Compound	Space group	Functional	Remark	ΔE_mix vs. Cc AsOF and Cc POF [meV/atom]
triclinic AsF2O2P	P1, no. 1	HSE06+D3(BJ)	doubtful: the cell and its end members may not have kept one structure	-19.57